DFT results

Crystal & Space group & Theory & Surface energy σ [J/m2] \\
\hline
Sc$_2$Zr$_3$Ge$_4$ (11$\bar{3}$) & P2$_1$/c & r²SCAN & 1.59 \\
PdBe$_3$ (001) & I4/mmm & r²SCAN & 2.13 \\
HfOsSi (110) & Ima2 & r²SCAN & 2.71 \\
La$_3$In$_4$Ge (310) & I4/mcm & r2SCAN+rVV10 & 1.06 \\
Fe$_3$CoAl$_4$ (104) & P4/mmm & r²SCAN & 2.09 \\
tungsten(V) oxide (110) & Cmmm & r²SCAN & 0.87 \\
Zr$_6$P$_2$O (310) & C2/m & r²SCAN & 1.59 \\
CaYBiSe$_4$ (10$\bar{1}$) & P2/m & r²SCAN & 0.43 \\